Simulation summary

crystal & system & theory & remark & result \\
\hline
t-HfO2 (100) slab in vacuum (P42/nmc, 6 cation layers) & hkl relative to a 3.6 Å × 3.6 Å × 5.2 Å cell, unpassivated & r2SCAN+rVV10 & not checked against measurements; the film left that phase as it relaxed, and what it became depends on the search & mean cation–O bond length for 3-coordinate O at the surface 2.14 angstrom; ⟨q_Bader⟩ of surface O_3c -1.31 e \\
free-standing (001) slab of polar orthorhombic (Pca21) ZrO2 with 6 cation layers & polar axis along c, uptake of 3 H2O per face per 27 Å² cell, face polarity as cut & r2SCAN+rVV10 & not checked against measurements; the film left that phase as it relaxed, and what it became depends on the search & mean bond distance from O to its 3 nearest-neighbor cations at the surface the polarization points toward 2.09 angstrom; average Bader charge of O_3c on the P+ surface -1.30 e; d_avg(OH–cation) for 2-fold coordination at the positive polar surface 2.20 angstrom; average Bader charge of OH coordinated to 2 cations on the positively polarized surface -0.70 e; mean Bader charge of H2O bound to no cations (at the polarization's positive face) -0.01 e \\
M-phase (P21/c) Hf0.5Zr0.5O2 (-111) film with 5 layers of metal ions and vacuum on both sides & hafnium planes alternating with zirconium planes, each surface having 4 oxygen atom(s) per 44 Å² cell replaced with 2 fluorine atoms apiece & r2SCAN+rVV10 & not checked against measurements & average bond length d_avg of O coordinated to 3 metal atoms at the surface with lower E_vac 2.06 angstrom; Bader charge averaged over O sites bound to 3 cations on the face of lower vacuum level -1.25 e; average bond length d_avg of O coordinated to 4 metal atoms at the surface with lower E_vac 2.20 angstrom; Bader charge averaged over O sites bound to 4 cations on the face of lower vacuum level -1.32 e \\